1. atomic gold adsorbed on suspended monolayer 2H-WSe$_{2}$ subjected to 2% equibiaxial tension: rev-vdW-DF2 most stable charge state for E$_{F}$ at midgap 0.00 e
2. an adatom of Ti on free-standing monolayer MoS2 (2H) under 2% biaxial compression: r2SCAN+rVV10 most stable charge state for E$_{F}$ at midgap 1 e